Calculated properties

Calculations on SrNaSb [P63/mmc, hexagonal] with G0W0 with spin-orbit coupling yield a calculated bandgap of 1.1 eV. Calculations on Sc2SnSiSe6 [P-1] with r2SCAN+rVV10 yield a ΔHf of -1.1 eV atom⁻¹. With r2SCAN+rVV10, we obtain for ZrAl2S5 [P-3m1, trigonal] a ΔHf of -1.4 eV atom⁻¹. Calculations on W5Nb3Mg2 [Cmcm, orthorhombic] with r²SCAN yield a ΔHf of 0.0 eV atom⁻¹. Calculations on Os3MnLi [P-3m1, trigonal] with r²SCAN yield a volume per atom of 15 Å^3/atom. With r2SCAN+rVV10, we obtain for Ga2InLaO6 [Ibca, orthorhombic] a density of 6.47 g/cm³, an energy above the lowest-energy combination of other phases of 45 meV per atom and an atomization energy per atom of 5.50 eV atom⁻¹. Calculations on CuNbO3 [R3c] with r2SCAN+U+rVV10 yield a G-modulus of 41 GPa and a modulus of elasticity of 115 GPa. Calculations on MnFe6In5O18 [Pnnm] with r2SCAN+U+rVV10 yield a ΔHf of -1.8 eV atom⁻¹.